formula, space group, case, functional, remark, result
Li3BiSe4, I4/mmm, -, DFT-LDA, doubtful: it includes the strain energy of another functional's geometry, heat of formation -0.69 eV/atom
ordered In0.5Ga0.5BAs2, No. 8, -, r2SCAN meta-GGA, -, shortest Ga–X distance (X in the first shell) 2.423 Å; maximum distance from Ga to its first-shell neighbors 2.516 Å
LiLa2TaO6, P21/c, at 3 GPa, MACE-MPA-0 (machine-learned potential), -, volume 12.9 Å³ per atom
W5AlN6, No. 156, -, MACE-MPA-0 (machine-learned potential), -, compression modulus 198 GPa
Fe5Si, No. 123, -, r2SCAN+SOC, -, magnetic moment 2.05 Bohr magnetons per atom
Ti4Ge3O, Cmmm, -, HSE06 hybrid DFT, -, compression modulus 126 GPa
B2 TiRu, -, -, TPSS, -, 589 nm reflectivity 60.77 %; refractive index at a wavelength of 589 nm 5.618; imaginary refractive index (589 nm) 3.672; refractive index at a wavelength of 193 nm 0.839; imaginary refractive index (193 nm) 2.783
CF4, C2/c, at 2 GPa, vdW-DF2, -, wavenumber of the lowest-lying optical phonon at the Brillouin zone centre (negative if imaginary) 62.74 cm-1
4Hc-TaSe2, -, -, rev-vdW-DF2, -, heat of formation -0.81 eV/atom
C6Cl4S4, P21/c, +1.2% uniaxial strain along [001], rVV10, -, theoretical min. direct gap 0.996 eV
Mg3HgZn2S6, No. 1, P1 order with 47% unlike pairs, PET-MAD-S 1.6 (machine-learned potential), -, heat of formation -1.20 eV/atom
ordered Mg0.2Cd0.4Hg0.4S, No. 160, at 6 GPa, HSE06 hybrid DFT, -, theoretical min. direct gap 1.587 eV
Ag4MoTe4, I-42m, -, PET-OMat-S (machine-learned potential), without LO-TO splitting, top zone-centre optical mode 192 cm-1
MgAg2GeSe4, Fmm2, -, r2SCAN+rVV10, doubtful: it includes the strain energy of another functional's geometry, energy difference ΔE with respect to the I-4 ordered configuration 19.80 meV atom⁻¹
PbFI, -, sheet, N12-SX, -, theoretical min. direct gap 3.708 eV
Pd4Te3SeBr8, Cm, -, r2SCAN+D3(BJ), -, theoretical min. direct gap 0.959 eV